Computed values

r2SCAN+SOC predicts that ordered CdS₀.₂Te₀.₂Se₀.₆ (Pm) (remark: doubtful: it includes the strain energy of another functional's geometry) has an excess enthalpy over a mechanical mixture of Cm Cd<sub>5</sub>STe<sub>4</sub> and Cm Cd<sub>5</sub>SSe<sub>4</sub> of 6.640 meV per atom.